DFT results

compound & symmetry & case & expt. & method & remark & result \\
\hline
titanium niobium germanide TiNb$_{4}$Ge$_{3}$ & I4/mcm & (1 0 1) face, 4.5-Å-thick slab & - & PET-OMAD-S (machine-learned potential) & - & surface energy 1.96 J/m^2 \\
Ba$_{4}$Zn$_{4}$P$_{2}$BiSbO$_{2}$ & P1 & - & - & LDA & doubtful: the gap is so narrow that the bands may be inverted & conduction-band effective mass 0.21 mₑ \\
manganese germanide Mn$_{2}$Ge & P6$_{3}$/mmc & - & - & HSE12s & - & DOS within ~0.4 eV of E$_{F}$ 0.388 states/eV per atom; spin polarization around the Fermi energy -44.23 %; largest atomic spin magnetic moment 3.731 μ_B \\
tantalum cobalt germanide TaCoGe & F$\bar{4}$3m & Ir$_{\mathrm{Co}}$ defect, sublattice concentration 1/8 & - & r2SCAN+rVV10 & - & theoretical widest DOS gap near the Fermi level E$_{F}$ 1.131 eV; theoretical electronic gap between occupied and empty levels 1.131 eV \\
CuAgB$_{2}$C$_{8}$N$_{8}$ & F$\bar{4}$3m & - & - & B1WC & doubtful: it includes the strain energy of another functional's geometry & alloy formation enthalpy from the P$\bar{4}$3m parent compounds CuBC$_{4}$N$_{4}$ and AgBC$_{4}$N$_{4}$ 21.06 meV atom⁻¹ \\
tantalum tin sulfide TaSn$_{3}$S$_{8}$ & P$\bar{3}$m1 & neutral Ta$_{\mathrm{Sn}}$ defect (site 1 of 2), supercell of 36 atoms & - & r2SCAN+D3(BJ) & - & mean radial shift ⟨Δr⟩ of the defect's first neighbours (negative if inward) -0.099 Å; maximum displacement of a host atom from its unrelaxed position 0.159 Å \\
Sr$_{5}$Al$_{5}$Sn intermetallic & P$\bar{6}$m2 & - & - & HSEsol & doubtful & DOS within ~0.4 eV of E$_{F}$ 0.307 states/eV per atom \\
Ag2BiSbSe4 & Imma & I substituting for Se (next to 3 Ag, 1 Bi and 2 Sb), 1 in 16 & - & GGA-PBEsol & - & energy of substitution 0.42 eV \\
SbTeI & C2/m & S$_{\mathrm{Te}}$ defect, sublattice concentration 1/12 & undoped SbTeI (phase not stated): optical gap = 1.28 eV (in the basal plane, light polarised E perpendicular to c) & LDA & - & theoretical widest DOS gap near the Fermi level E$_{F}$ 0.684 eV; theoretical electronic gap between occupied and empty levels 0.684 eV \\
magnesium tin oxide Mg$_{2}$Sn$_{3}$O$_{8}$ & C2/m & - & - & GGA-PBEsol & doubtful & harmonic mean of the directional hole effective masses 2.111 mₑ \\
C14 Laves phase Mg$_{2}$Eu & - & - & - & r²SCAN & - & total magnetic moment per atom 2.51 μB/atom \\
Li2HfCl6 & R-3 & sheet, 3 layers & - & rVV10 & - & E$_{vac}$ − E$_{CBM}$ 4.08 eV \\